formula	space group	system	theory	maximum zone-centre phonon frequency ω_max of the modelled cell [cm-1]
rock-salt potassium chloride	Fm3̄m, cubic	-	AM05	123.0
monoclinic Ag2 V1	C2/m, monoclinic	-	PET-OMAD-S (machine-learned potential)	313.1
La2Pd2Cu	Cmmm	-	PET-OMat-S (machine-learned potential)	156.9
orthorhombic Al1 B2 Cu2	Cmmm, orthorhombic	-	PET-OMat-S (machine-learned potential)	1082
tetragonal Bi2 Ni1 Rh1 Sr1	P4/nmm, tetragonal	-	SevenNet-l3i5 (machine-learned potential)	160.5
orthorhombic yttrium disulfide	Immm, orthorhombic	-	MACE-MPA-0 (machine-learned potential)	457.2
monoclinic Ba2 Mg1 S2 Se2 Sr1	Pm, monoclinic	1/1 SL	MACE-MPA-0 (machine-learned potential)	226.1
monoclinic As2 C1 Cs2	C2/m, monoclinic	-	r²SCAN+D3(BJ)	1128